Simulation summary

According to PBE0-D3(BJ)//ωB97X-D3(BJ), the gas-phase dissociative electron attachment e⁻ + (CF3)2C=CH2 → (CF3)2CCH + H⁻ (parent molecule: hexafluoroisobutene) (remark: not checked against measurements) has a thermodynamic threshold energy at 0 K of 4.13 eV. At the r2SCAN ΔSCF on HSE06 geometries level, a Si atom (bonded to 3 Si at 2.35 to 2.39 Å; 0.0 Å from the defect's centre; 0.9 Å into the Si from the interface) at a Si dangling bond (backed by three Si, a centre of the Pb family) (charge -1; 0.9 Å into the Si from the interface) in a stack of SiO₂/Si(001) stack (structure 2) (remark: atoms' shifts narrowly missed their lab check; one small model of the interface; the frozen core made Si's shifts 12% too large in test molecules) shows a Si 2p binding energy shift with respect to the average in the interior of defect-free silicon of -1.48 eV. According to r2SCAN-D4//PBE0-D3(BJ), the gas-phase reaction Ti(OtBu)4 + HF → TiF(OtBu)3 + tBuOH (remark: not checked against measurements; the reactants first form a complex; the barrier from the reactants' complex may be much higher) has a ΔH‡ (298 K), one step, relative to separated reactants of -35.1 kJ/mol. At the ωB97M-V/C-PCM//B3LYP-D4 with no outer waters level, the uptake of one HNO₂ molecule by [Ti(OH)₄(H₂O)₂](aq) to produce [Ti(NO₂)(OH)₃(H₂O)](aq) with loss of 2 H₂O (ligand, in any protonation state: nitrite) (remark: not checked against measurements, and ωB97M-V/SMD's mean absolute error on binding constants is 8.1 log units) shows a decadic logarithm of K_eq at 25 °C of 5.4. According to LAK, O_N in the TiN(001)/a-Ta₂O₅/TiN(001) stack with 5.2 excess O per nm² (within the electrode, d = 4.3 Å from interface 1, site with 6 Ti bonds, 8.6×10¹³ cm^-2) (remark: one site in one model) has a Q_Bader(O) of -1.49 e. At the optB88-vdW//rev-vdW-DF2 level, the surface reaction AlH(CH₃)Cl_ads → AlHCl_ads + CH₃_ads at the Al-terminated (001) surface of θ-CuAl₂ (remark: this method puts whole depositions too far uphill) shows a ΔE of reaction with adsorbates at infinite separation of 0.17 eV. According to LAK + Boltzmann transport with a constant mean free path, LaNi₉Si₂ in No. 141 (r2SCAN-optimized geometry) (remark: the same calculation in r2SCAN missed its lab check; so anisotropic that a polycrystal's value can lie far from the mean) has a single-band carrier concentration at 295 K from the absolute value of the mean R_H of 13.6 ×10²² cm⁻³ and a Hall mobility per nm of mean free path at 295 K of 0.234 cm² V⁻¹ s⁻¹. At the ωB97X-D3(BJ) level, gaseous Co(CO)2(NO)(NH3) (name: amminedicarbonyl(nitrosyl)cobalt) shows a distance between the central Co atom and a coordinating C atom of 1.833 Å, a shortest centre–ligand Co–N bond distance of 1.715 Å, a longest Co–N distance from the central atom to a ligand of 2.132 Å, a C–Co–C valence angle of 102 deg, a C-Co-N bond angle (min.) of 102 deg and a θ_max(C–Co–N) of 119 deg.